Calculated properties

Calculations on interstitial Os in Mo2C (Pbcn) with r²SCAN yield a partial charge on osmium from Bader analysis of -0.45 e, an atomic magnetic moment of osmium of 0 μ_B, a relaxation volume of 17.1 Å^3, a closest Os-C contact of 2.21 Å and a closest Os-Mo contact of 2.29 Å.
Calculations on a single Zn adatom at an A step (with a square microfacet) of Hf(0001) with transition-state theory on RPBE with PBEsol's prefactor (remark: the same calculation in r2SCAN+rVV10 missed its lab check on barriers; the slab's magnetism may be an artefact) yield a rate constant k(25 °C) per path for terrace hops of 1.3e+10 s⁻¹ and a rate constant k(100 °C) per path for terrace hops of 3.6e+10 s⁻¹.
With r2SCAN on r2SCAN+rVV10 geometries, we obtain for a free-standing (111) slab of monoclinic (P21/c) ZrO2 with 6 cation layers (bare, doped with 1 La for Zr and 1 interstitial H per 49 Å² cell, dopants in the middle layers) (remark: not checked against measurements) a dopant formation energy with H2O and hexagonal La2O3 as sources and monoclinic ZrO2 as sink of 0.765 eV per La and a vacuum-level step change abs(ΔE_vac(doped) − ΔE_vac(undoped)) of 0.04 eV.
With r2SCAN+rVV10//rev-vdW-DF2, we obtain for the CHOH adsorbate on Rh(211) precovered with acetylacetonate (acac) at an areal density of 1.7 nm⁻² (1.78 nm² cell, acac: acetylacetonate) (remark: the same calculation in rev-vdW-DF2 missed its lab check on clean surfaces; the slab's lower magnetic state isn't used) an E_form (ref. CH4(g), H2O(g), H2(g)) of 0.76 eV.
Calculations on the reaction Si-H* + B(OiPr)3 → Si-B(OiPr)2* + iPrOH (ligand exchange on a hydrogen-ended surface) on Si(100)-(2×1) with a monolayer of hydrogen (one H on every dimerized Si) (1.18 nm² surface cell) with r2SCAN+rVV10 yield a TS bond length of the new H-O bond of 1.01 Å, a TS bond length of the new B-Si bond of 2.85 Å, a saddle-point distance R(Si···H) of the bond broken in the reaction of 2.27 Å and a saddle-point distance R(B···O) of the bond broken in the reaction of 1.53 Å.
With PBEsol ΔSCF on r2SCAN+rVV10 geometries, we obtain for an O atom (in C5H7O2, which has no bond to the surface; bonded to C; accepting 2 H bonds from O; one of 2 alike) of reacted acetylacetone (enol) (split into C5H7O2 (with no bond to the surface) and H (on O)) on hydroxylated MgO(111), with 13.1 bridging OH per nm² (coverage 1.09 per nm²) (remark: not checked against measurements; other products may be lower) a core-level shift (CLS) of O 1s with respect to O bound to C in the free acetylacetone molecule of -2.76 eV.
With r2SCAN-D4//ωB97X-D3(BJ), we obtain for the silylation channel of the gas-phase BBr3 + SiH2Cl2 reaction leading to BBr2SiHCl2 + HBr (remark: not checked against measurements) an enthalpy of activation at 298 K (singlet pathway, from separated reactants) of 129.5 kJ mol⁻¹.
Calculations on the ligand transfer F* + SnCl4 → Cl* + SnFCl3, which hands Cl to a top Zr atom (originally bonded to 5 F and 3 O) on fluorinated m-ZrO2(-111), F areal density 18.0 × 10¹⁴ cm⁻² (surface unit cell of 1.33 nm²) with r2SCAN+rVV10 (remark: the saddle may be that of another motion; the starting site has a lower form; the surface is metastable, as it has a lower form) yield a zero-point energy correction to the activation barrier, relative to the adsorbed state of 0.00 eV and a zero-point energy correction to the transition-state energy, relative to the separated reactants of 0.02 eV.
With r²SCAN, we obtain for the H-H pair (H_i–H_i) in c-boron nitride (charge 0, C3v symmetry, local vibrational mode: the 2nd highest of 3, mainly a stretch of B-H) an isotope shift of the harmonic frequency on replacing both H atoms of the defect with D of -875.9 cm-1, a ν(H)/ν(D) (harmonic, H → D at both defect H atoms) of 1.366 and a Δω_harm (¹¹B → ¹⁰B, one B at 1.09 Å from the defect H atom) of 10.4 cm-1.
With r2SCAN on HSE06 geometries, we obtain for Co on Al's site in α-Al2O3 (R-3c) (charge -1, spin 3/2, about C3 symmetry, nucleus: Al with 6 O at 1.81 to 1.99 Å, 3.18 Å from the atom with the most spin, mean of 3 alike) an e²qQ/h of ²⁷Al of -3.80 MHz and a N↑ − N↓ in the atom's Voronoi cell of 0.001 electrons.
Calculations on the reaction H2O → OH* + H* (dissociative adsorption) on bare TiN(100) surface (surface cell area 1.16 nm²) with r2SCAN+rVV10 (remark: its electronic state is in doubt) yield a ΔZPE‡ (transition state minus adsorbed state) of -0.13 eV, a zero-point energy correction to the transition-state energy relative to the separated reactants of -0.04 eV, a zero-point energy correction to the adsorption energy before reaction of 0.09 eV and a ZPE contribution to the overall reaction energy, from the separated reactants to the product of 0.04 eV.
Calculations on the aqueous cleavage of the Si-O bond of Si(OH)3-OGe(OH)3 (a cluster model of SiGe's oxide) by HF with H3PO4 (3 additional explicit water molecules, 1 M preassociated etchant, associative pathway) with ωB97M-V/C-PCM//B3LYP-D4 (remark: this method missed its lab check) yield a maximum Gibbs energy rise from the reactants or any minimum to a later transition state at 25 °C of 75.0 kJ mol⁻¹ and a log₁₀(k_TST/s⁻¹) per bond (25 °C, [preassociated etchant] = 1 M) of -0.3.
Calculations on Zn at the La position in A-lanthanum(III) oxide (charge 0, spin 1/2, about Cs symmetry, nucleus: O with 1 Zn at 2.01 Å and 3 La at 2.43 to 2.53 Å, 3.11 Å from the atom with the most spin, mean of 2 alike) with r2SCAN on HSE06 geometries (remark: a lower, rearranged state exists) yield a ¹⁷O quadrupole coupling constant of -2.81 MHz and a N↑ − N↓ in the atom's Voronoi cell of 0.043 electrons.
Calculations on Sn_Ti in TiSi(210) (Si/Ti-terminated, site depth 3.1 Å) (lattice constants b < c < a) with r2SCAN+rVV10 on rescaled rev-vdW-DF2 geometries (remark: the same calculation in rev-vdW-DF2 missed its lab check on pure metals) yield an E_sub (Sn replacing Ti, solid α-Sn and solid Ti references) of 4.21 eV and an energy change on moving the impurity to this site from an equivalent site 5.1 Å below the surface of -0.68 eV.
With HSE06+rVV10 on r2SCAN+rVV10 geometries, we obtain for Cd adatom on a free-standing 1T-SnS2 monolayer with a nearest-neighbour S divacancy across the layer, one vacancy in the top and one in the bottom face (remark: not checked against measurements) an E_b for penetration through the sheet, from the landing site of 0.61 eV.
With ωB97X-D3(BJ), we obtain for gaseous VCl3(NiPr2) (name: trichloro(diisopropylamido)vanadium) a center-to-ligand d_min(V–Cl) of 2.156 Å, a longest V–Cl distance from the central atom to a ligand of 2.177 Å, a distance between V and N of 1.765 Å, a minimum Cl-V-Cl angle of 108 degrees, a largest Cl–V–Cl bond angle of 116 degrees and a narrowest Cl–V–N angle of 106 degrees.
With RPBE//r2SCAN+rVV10, we obtain for the reaction CH3* + H* → CH2* + H2(g) (elimination from an adsorbed fragment; the group's H leaves with the other site's H) at two neighbouring atoms of a step's edge (C-CH3 and C-H) on otherwise hydrogen-covered (0001) face of 4H-SiC with bilayer steps (surface cell area 2.62 nm²) (remark: not checked against measurements) a reaction energy to the separated products of 3.51 eV, an energy of reaction to the adsorbed products (desorption not included) of 3.52 eV and a desorption energy E_des (gaseous product) of -0.01 eV.
Calculations on the H-Al pair (H_i–Al_Si) in alpha-quartz silicon dioxide (μ_tot(q = 0) = 0 μB, μ_tot(q = -1) = 1 μB) with DD-r2SCAN (remark: one charge is never the lowest (negative U); other motions may carry the capture; one vibration describes it poorly; the carrier changes its orbital on the way; from an extrapolated curve; such barriers missed their lab check, and real ones can be far lower) yield a Marcus barrier for hole capture in charge state -1 of 0.67 eV.
Calculations on one impact of a neutral 25 eV Ar atom on fluorinated monoclinic HfO2(-111), with 18.3 F per nm² (incident at 30° from the normal, on a line that passes 1.72 Å from F 1.0 Å above the top and 1.09 Å from Hf 0.5 Å below the top, slab at 0 K, at the moment of the greatest force on the projectile) with r2SCAN+rVV10 on r2SCAN geometries (remark: not checked against measurements; one trajectory, not a mean) yield a potential energy relative to the slab at rest and the projectile at infinity of 9.56 eV.
With r²SCAN, we obtain for AlN (space group P63mc) doped with 3.0×10²¹ cm⁻³ O (6.25% of the N sublattice) (neutral dopants in a periodic supercell, undoped r2SCAN lattice parameters, without SOC) (remark: the same calculation in HSE06 missed its lab check; the Fermi level is uncertain; the sampled k-points may miss some valleys) an ε_F − ε_v of 5.822 eV and a blue shift of the absorption edge of 1.063 eV.
Calculations on dicobalt hexacarbonyl tert-butylacetylene adsorbed on hydroxylated bixbyite In2O3(111), with 3.4 bridging OH per nm² (coverage 0.56 per nm², intact) with HSE06-D3//r2SCAN+rVV10 (remark: not checked against measurements; a bond of the surface opens) yield an E_slab+ads − E_slab − E_ads,free of -1.37 eV.
With rev-vdW-DF2, we obtain for the elementary step cyclo[C(CHCH3)CHCHCHCH]_ads → cyclo[C(CHCH2)CHCHCHCH]_ads + H_ads at the Al-terminated Ni2Al3(10-11) surface (remark: this method missed its lab check) an E_a from the adsorbed reactant of 1.27 eV and an energy of the activated complex relative to the reactant in the gas phase of -1.59 eV.
Calculations on single Sc atom on freestanding 1T-HfSe2 monolayer with one Se vacancy in the top Se layer with RPBE on r2SCAN+rVV10 geometries (remark: the same calculation in r2SCAN+rVV10 missed its lab check; may not be converged) yield a transition-state energy for penetration relative to the free atom of -1.63 eV and an energy change from an adatom on the pristine sheet to the transition state for crossing the sheet of 1.96 eV.
With r²SCAN, we obtain for the O atom (of those within 4 Å) whose 1s level changes most at interstitial H (charge -1) in amorphous InGaZnO_x (In/Ga/Zn molar ratio 10/1/1) (remark: such values missed their lab check; a learned potential made the glass; some sites aren't minima in HSE06; some sites include a lasting rearrangement of the glass; most sites probably have a lower form) a mean absolute nuclear quadrupole coupling constant C_Q of oxygen-17 across 28 sites of 3.40 MHz, a smallest absolute ¹⁷O NQCC (C_Q) of 28 oxygen sites of 0.89 MHz, an upper end of the range of ¹⁷O C_Q magnitudes across 28 sites of 5.59 MHz, a variability (1 SD) in the magnitude of the ¹⁷O QCC (C_Q) across 28 sites of 1.40 MHz, a mean ¹⁷O abs(C_Q), 10 sites bonded to 3 In of 4.29 MHz and a mean absolute ¹⁷O NQCC (C_Q) for the 6 sites with a first coordination shell of 3 In and 1 Ga of 2.76 MHz.
Calculations on the band of the bend of OH bonded to Ga (the lower in wavenumber of 2 such; 2 modes per cell) at the reacting site after the step O-H* + MoO2Cl2 → O-MoO2Cl* + HCl on GaAs(110) with 1 ML OH atop surface Ga and 1 ML H atop surface As (one per site) (1.4 nm² supercell) with r2SCAN+rVV10 (remark: the product may have lower forms) yield an intensity-weighted average harmonic wavenumber of 851 cm-1 and a vibrational wavenumber in the harmonic approximation with hydrogen exchanged for deuterium of 639 cm-1.
Calculations on the recoil ejection of CuS from the surface of initially clean Cu(111) with 1.5 S atoms added per nm² (CuS kicked as a unit along the outward surface normal, shared ligands included, bound by 9 Cu-Cu and 2 S-Cu bonds, Cu 1.60 Å below the topmost atom, 0.66 nm² supercell, T = 0 K, one 9.019 eV recoil trajectory) with r2SCAN molecular dynamics yield a kinetic energy of the CuS centre-of-mass motion normal to the surface after 13.61 fs of 7.99 eV, a kinetic energy of the CuS centre-of-mass motion normal to the surface after 26.54 fs of 6.61 eV, a kinetic energy of the CuS centre-of-mass motion normal to the surface after 39.99 fs of 5.34 eV, a kinetic energy of the CuS centre-of-mass motion normal to the surface after 57.45 fs of 4.02 eV, a kinetic energy of the CuS centre-of-mass motion normal to the surface after 74.33 fs of 3.14 eV and a kinetic energy of the CuS centre-of-mass motion normal to the surface after 95.02 fs of 2.46 eV.
Calculations on vacancy-assisted Be migration in nickel monoaluminide (Pm-3m, cubic) (substituting for Al, as a complex with a vacant Al site) with optB86b-vdW on r2SCAN geometries (remark: the same calculation in r2SCAN missed its lab check; an upper bound) yield an activation energy of diffusion at a fixed vacancy concentration of 1.84 eV.
With LAK with a full core hole on r2SCAN geometries, we obtain for an O atom (of a hydroxyl; neighbours Zn at 2.02 Å (which has 5 O), In at 2.17 Å (6 O), Zn at 2.18 Å (5 O); H at 0.981 Å; 0.98 Å from the defect) at interstitial H (charge +1; as a hydroxyl; nearest metals Zn at 2.4 Å, Ga at 2.4 Å, In at 2.4 Å, Zn at 2.6 Å and In at 2.7 Å) in amorphous InGaZnO_x (In/Ga/Zn molar ratio 2/1/3) (remark: such values missed their lab check; a learned potential made the glass; includes a lasting rearrangement of the glass) an oxygen K-edge absorption threshold shift ΔE relative to the same atom in the absence of the defect of 2.32 eV and an E_centroid(with defect) − E_centroid(without defect) for the same atom's O K-edge absorption of 1.02 eV.
With r2SCAN-D4/SMD//B3LYP-D4, we obtain for aqueous Al-O scission with HBr as the etching species (Al(OH)2(H2O)-OAl(OH)2(H2O) cluster for Al2O3) (3 extra explicit H2O, [etchant] = 1 M (pre-associated), not the lowest path found, metal first coordinates the incoming group) (remark: this method missed its lab check; the vibrations don't confirm a saddle; the metal has fewer neighbors than in many solids, so may react far more easily than its film; the metal may hold too few waters; ωB97M-V's barriers on metals are below measured ones; forms with a further bridge, which can be much lower, were left out) a maximum Gibbs energy rise from the reactants or any minimum to a later transition state at 25 °C of 61.8 kJ mol⁻¹.
With harmonic transition-state theory on RPBE//rev-vdW-DF2, we obtain for the reaction Al(iPr-amd)(C2H5)2* → Al(C2H5)2* + iPr-amd* on Al/Cu-terminated θ-CuAl2(101) (iPr-amd: N,N'-diisopropylacetamidinate) a 300 °C reverse rate constant per site at unit coverages, log10(k/s⁻¹) of 6.5 and a log10 of the reactive uptake coefficient per gas-surface collision at T = 300 °C of -18.6.
With r2SCAN+rVV10//rev-vdW-DF2, we obtain for the reaction AlH3(N(CH3)3)* → AlH3* + N(CH3)3* on Al/Sc-terminated Al3Sc(111) precovered with 3.0 (Cp) per nm² (2.03 nm² surface supercell) (remark: the same calculation in rev-vdW-DF2 missed its lab check on clean surfaces' barriers; may include a further rebuilding of the surface; no saddle was found on the path; the clean surface's cell may differ in width) a ΔE_max of the proposed path (covered − clean surface, gas-phase reference) of 0.27 eV.
With optB88-vdW//rev-vdW-DF2, we obtain for scission of surface-bound CH3CH(CH)NCHCNC(CH3)CH3 into surface-bound CH3C(CH3)NCCHN and CH3CHCH on the Co/Si termination of CoSi2(110) (remark: not checked against measurements) a ΔE_rxn (species adsorbed separately) of -0.39 eV.